Computed values

Crystal  Space group  Case  Theory  Lowest optical phonon frequency at Γ (imaginary shown as negative) [cm⁻¹]
Ni<sub>2</sub>CuAl  I4/mmm  under biaxial strain of -0.5% in the (001) plane  DFT-PBEsol  198.5
Zr<sub>2</sub>PdSb<sub>3</sub>  P-4m2  -  DFT-PBEsol  63.79